First-principles data

an O vacancy with added F near the interface of amorphous SiO2 on amorphous InGaZnO4, 0.1 Å into the amorphous SiO2 from interface 2 | HISS (remark: one site in one model; one charge is only metastable; the glass itself may hold the carrier; the same calculation in HSE06 missed its lab check) | ε(+1/0) − E$_{VBM}$, a-InGaZnO$_{4}$: 4.13 eV
cubic Si (elemental silicon) (Fd-3m), Ru on Si's site at the perfect 60° dislocation, Burgers vector 1/2⟨110⟩, line along ⟨110⟩, glide plane (111), core structure: glide set, with a 5/7 ring and its core atoms paired along the line, one defect per 15.4 Å of line | DFT (r2SCAN) | Ru nearest-neighbour distance at the dislocation core (q = 0): 2.27 Å | net atomic charge of Ru at the dislocation core from Löwdin population analysis, charge state 0: 0.12 e | distance r from the core center, most stable site, charge state 0: 4.0 Å | excess Voronoi volume of its most stable site in the clean dislocation core, for charge state 0: -5.9 %
single adatom of Co on Ta(110) with one quarter of its top-layer sites taken by Zn | transition-state theory on r2SCAN+rVV10 (remark: not checked against measurements; functionals disagree on its spin; the added element's arrangement is assumed) | hopping rate per path in the easiest direction at 25 °C: 0.036 s⁻¹ | hopping rate per path in the easiest direction at 100 °C: 26 s⁻¹ | hopping rate per path in the easiest direction at 250 °C: 46000 s⁻¹ | hopping rate per path in the easiest direction at 400 °C: 2.9e+06 s⁻¹
gaseous TaF4(NHMe), name: tetrafluoro(methylamido)tantalum | binary-encounter-Bethe (BEB) theory on G0W0 levels//ωB97X-D3(BJ) (remark: not checked against measurements) | maximum of the total ionization cross section σ$_{ion}$(E) for electron collisions: 13.6 Å² | peak position of the electron-impact ionization cross section: 100 eV
cubic NiAl (nickel monoaluminide) (Pm-3m), Ru-O pair (Ru on Ni's site and O off-centre on a vacant Ni site), CsCl structure, 108-atom host supercell, relaxed distance 4.04 Å, ideal site distance 2.86 Å, no common host neighbors, O with 4 Al and 1 Ni neighbors | DFT (r2SCAN) | relaxation volume difference ΔΩ$_{rel}$ (pair minus sum of isolated defects): 0.2 Å^3 | maximum displacement d$_{max}$ of the host atoms: 0.28 Å | net Bader charge of ruthenium: -3.40 e | minimum Ru-Al distance: 2.50 Å | Ru off-site displacement: 0.03 Å | net Bader charge of oxygen: -1.71 e
amorphous Cu$_{50}$Zr$_{50}$ with one added Pd atom, initially placed in the largest voids and relaxed, averaged over sites | DFT (r2SCAN) (remark: not checked against measurements; a learned potential made the glass) | dissolution energy relative to bulk Pd: -0.76 eV
hexagonal MoP (molybdenum monophosphide) (P-6m2), Mn at an interstitial site | PBEsol on r2SCAN geometries | atomic magnetic moment of manganese: 0.54 μ_B
near-interface O interstitial at Al$_{2}$O$_{3}$ on Al$_{0.25}$Ga$_{0.75}$N(0001), 4.8 Å into the Al0.25Ga0.75N from interface 1, the Ga face, (0001), of Al0.25Ga0.75N against Al2O3, bonded to 2 Al + 2 Ga at charge +2, bonded to 3 Al at charge -2 | HISS (remark: one site in one model; a metastable level in HSE06; includes a wider rearrangement of the stack; the defect moves or rebonds away from this site; the same calculation in HSE06 missed its lab check) | E$_{t}$ − E$_{v}$ (+2/+1), Al$_{0.25}$Ga$_{0.75}$N: 1.81 eV | E$_{t}$ − E$_{v}$ (+1/0), Al$_{0.25}$Ga$_{0.75}$N: 1.39 eV | E$_{t}$ − E$_{v}$ (0/-1), Al$_{0.25}$Ga$_{0.75}$N: 4.20 eV | E$_{t}$ − E$_{v}$ (-1/-2), Al$_{0.25}$Ga$_{0.75}$N: 2.98 eV
Si2N2O, recoiling N atom, sinoite structure, axes c < b < a, bonded to 3 Si, 200-atom cell at 0 K, kicked about 3° off [100], 59° from pointing at a bonded neighbour, on a line that passes 1.1 Å from the O atom 2.5 Å ahead, one trajectory after a recoil of 18.8 eV | r2SCAN molecular dynamics | shortest O-Si interatomic distance in the supercell during the trajectory: 1.47 Å | minimum Si–Si distance reached in the cell: 2.55 Å
a-InGaZnO (In:Ga:Zn = 2:1:3), In atom (bonded to 5 O; to 6 O without the defect; 3.04 Å from the defect) at interstitial H (charge -1; as H on metal; nearest metals Zn at 1.7 Å, Zn at 1.7 Å, Zn at 2.5 Å, Zn at 2.7 Å and In at 3.0 Å) | DFT (r2SCAN) (remark: not checked against measurements; a learned potential made the glass; usually not the lowest form at this charge; includes a lasting rearrangement of the glass; without the cell's charged background, about 0.2 eV higher per unit of positive charge; with the core hole its sign may differ) | initial-state contribution to the In 1s binding energy shift from the average over In atoms in the defect-free film: 0.47 eV | In 1s BE shift (initial state only, same atom, defective minus pristine): 0.35 eV
oxidation of the Ge–Si bond in Ge(OH)$_{3}$-SiH$_{3}$ (a cluster model of SiGe) by aqueous H$_{2}$O$_{2}$ in the presence of F⁻, 3 extra waters included explicitly, relative to the preassociated etchant at 1 M, multistep oxidation path | LC-ωPBE-D3(BJ)/SMD//B3LYP-D4 (remark: this method missed its lab check) | ΔG of the reactant complex vs. separated reactants (25 °C): 12.0 kJ mol⁻¹ | G(TS1) − G(separated reactants) for Si–F formation at 25 °C: 42.6 kJ mol⁻¹ | Gibbs free energy of the first intermediate (bond intact) relative to the separated reactants at 25 °C: 26.3 kJ mol⁻¹ | Gibbs free energy of TS2 (Ge–Si bond cleavage) relative to the separated reactants at 25 °C: 45.7 kJ mol⁻¹ | ΔG(separated reactants → intermediate 2) at 25 °C (bond cleavage with no replacement): 7.7 kJ mol⁻¹ | relative Gibbs energy of TS3 at 25 °C (Si-O bond formation and H transfer, separated reactants = 0): 24.0 kJ mol⁻¹
Fe 2-mer on clean Ge(100) reconstructed p(2×2) with buckled dimers, minimum-energy geometry found, adsorbate–surface reaction allowed | r2SCAN+rVV10 (remark: this method missed its lab check; an atom lies within the surface; it reacts with the surface, and a lower structure may well be missing) | E$_{form}$ per atom (vs. bulk metal): 1.07 eV | average energy per atom needed to remove all atoms of the cluster from the surface to vacuum as free atoms: 3.82 eV
reaction Co(EtCp)2(g) + 4 chd(g) → Co(s) + 19/3 C6H6(g) + 6 H2(g), chd: 1,3-cyclohexadiene | ωB97M(2) with measured sublimation enthalpies (remark: the same calculation in ωB97M-V missed its lab check) | Δ$_{r}$H(298 K): 0.52 eV
the reaction Co(CO)3(NO)* → Co(CO)3* + NO* on Si-terminated CoSi2(111) precovered with 5.4 I per nm², 1.12 nm² cell | optB88-vdW//rev-vdW-DF2 (remark: the same calculation in rev-vdW-DF2 missed its lab check on clean surfaces' barriers; only an estimate, as no saddle converged) | forward barrier E$_{a}$,fwd, referenced to the adsorbed reactant: 1.27 eV | apparent activation energy relative to the gas-phase reactant: 0.82 eV
fluorinated wurtzite ZnO(10-10), with 11.9 F per nm², surface F atom (bonded to Zn, and to Ta of the adsorbate; 1.0 Å below the adsorbate-free surface's top heavy atom) beside reacted TaCl5 (split into Cl4Ta (on F, O and Zn) and Cl (on Zn)), coverage 0.75 per nm² | PBEsol ΔSCF on r2SCAN+rVV10 geometries (remark: its lab check passed, but had no case like this; the surface is metastable, as it has a lower form; other products may be lower) | F 1s binding energy (referenced to the vacuum level of the adsorbate-free surface, calibrated to one measured line): 691.79 eV
Au adatom on freestanding 1H-MoS$_{2}$ (monolayer, ε = 6% biaxial tension) with one S vacancy on each side, nearest to each other | HSE06+rVV10 on r2SCAN+rVV10 geometries (remark: not checked against measurements; leaving the opening costs more; this method shows no barrier at that structure) | permeation barrier across the sheet, referenced to the landing site: -0.04 eV
amorphous Ga-Zn oxide (Ga:Zn = 2:1), interstitial H (charge 0; as H on metal; nearest metals Zn at 1.7 Å, Zn at 1.8 Å, Zn at 2.1 Å, Ga at 3.3 Å and Ga at 3.5 Å) | hybrid DFT (HSE06) (remark: not checked against measurements; a learned potential made the glass) | ΔE vs. mean of neighbouring charge states (positive if this form is never stable, hydride at -1 only): 2.45 eV
alpha-aluminum(III) oxide (R-3c), Pt at an interstitial site, N↑ − N↓ equivalent to 1 μB at q = +1 and 0 μB at q = 0 | DFT (r2SCAN) (remark: such energies were too low in their lab check) | vertical PL energy, conduction band electron captured by the defect at q = +1: 2.02 eV | Franck-Condon photoionization energy for electron release from charge 0: 5.80 eV | vertical emission energy for radiative capture of a hole by the defect in charge state 0: 1.35 eV | vertical excitation energy from the VBM to the defect level, initial charge state +1: 5.13 eV
reaction Ru(Me-amd)2(CO)2* → Ru(CH3NC(CH3)NCH2)(Me-amd)(CO)2* + H* on Al/Ru-terminated RuAl(110), Me-amd: N,N'-dimethylacetamidinate | harmonic transition-state theory on optB88-vdW//rev-vdW-DF2 (remark: the same calculation in rev-vdW-DF2 missed its lab check on barriers) | 200 °C forward rate constant, log10(k/s⁻¹): 9.9 | 300 °C forward rate constant, log10(k/s⁻¹): 10.5 | 400 °C forward rate constant, log10(k/s⁻¹): 10.8 | log10(k$_{rev}$/s⁻¹) at 300 °C, per site at unit coverages: 2.9 | log10 of the reaction probability per incident gas molecule at 300 °C: 0.0
amorphous-phase WO$_{3}$, reaction W-O + HCl → W-Cl + H-O of one molecule with one W-O bond, at one 1.7 Å bond picked for a low transition state, with the attacked W bonded to 4 O, and the leaving O to 1 W | r2SCAN on r2SCAN+rVV10 geometries (remark: the same calculation in r2SCAN+rVV10 missed its lab check on reaction energies; a learned potential made the glass; other bonds change too; its cells are open ones, with large voids; the search is unsure in glasses with a metal; the molecule splits at another bond first; the attacked bond doesn't fully break) | overall reaction energy from the free gas molecule and guest-free glass to the product (negative if downhill): -0.96 eV
bare Au(111), ordered monolayer of the alkyne C8H6 (R-C≡CH → RCC* + ½ H2, R = phenyl), 3.43 molecules per nm², 1 per cell | optB88-vdW on rev-vdW-DF2 geometries (remark: this kind of calculation missed its lab check; such changes were mostly too negative; noisy by about 0.05 eV; without the herringbone reconstruction) | work function change upon coating: -1.80 eV
amorphous SiO$_{2}$ with 4.1 Si-CH$_{3}$ per nm², one impact of a neutral 50 eV Ar atom, incident along the normal, on a line that passes 0.98 Å from H 1.2 Å above the top and 1.54 Å from H 1.4 Å above the top, slab temperature 0 K, depth below the host's uppermost atom (above it counts as negative) | r2SCAN molecular dynamics (remark: the total energy wasn't well conserved; one trajectory, not a mean; a learned potential made the glass) | ΔPE at 310.5 fs: 15.21 eV
Mn_6 on O-terminated TiN(111), O filling every site of the next N layer, best structure from the search, no reaction with the substrate | RPBE (remark: the same calculation in r2SCAN+rVV10 missed its lab check; a larger cell may hold a lower, longer shape; an idealized termination) | energy per atom to break the cluster up completely into isolated adatoms on the surface: -0.10 eV | E_(N−1) + E$_{1}$ − E$_{N}$ (adsorbed clusters and isolated adatom): -0.06 eV | average energy per atom needed to remove all atoms of the cluster from the surface to vacuum as free atoms: 1.97 eV | E_4 + E_2 − E$_{N}$ (adsorbed clusters, N the total number of atoms): 0.27 eV | E_3 + E_3 − E$_{N}$ (adsorbed clusters, N the total number of atoms): 0.02 eV
cubic WN (tungsten mononitride) (Pm-3m), dissolved Nb, chemical potentials bounded by the elemental phases or spontaneous vacancy formation, competing compounds not considered | PBEsol on r2SCAN geometries (remark: not checked against measurements; this route is in doubt) | activation energy for interstitial diffusion at equilibrium under W-rich conditions, referenced to the most stable site: 7.04 eV | activation energy for interstitial diffusion at equilibrium under N-rich conditions, referenced to the most stable site: 7.81 eV